First-principles data

r²SCAN+rVV10 predicts that a shorted capacitor of wurtzite Al0.67Sc0.33N (0001) between MoO2-ended SrMoO3(001) electrodes (8 cation planes thick, ordered alloy with zigzag chains of the rarer cation, cubic perovskite SrMoO3 strained to fit the film, single domain, polarity named as it started, planes counted from the interface that the polarization points away from) (remark: not checked against measurements; the film didn't stay uniform, so its phase and any polarization are only the starting ones; an electrode reconstructed; an interface reacted) has a density of states at the Fermi level in cation plane 1 of 0.031 per eV per cation, a density of states at the Fermi level in cation plane 2 of 0.0021 per eV per cation, a density of states at the Fermi level in cation plane 3 of 0.00022 per eV per cation, a density of states at the Fermi level in cation plane 4 of 5.9e-05 per eV per cation, a density of states at the Fermi level in cation plane 5 of 0.00014 per eV per cation and a density of states at the Fermi level in cation plane 6 of 0.00084 per eV per cation.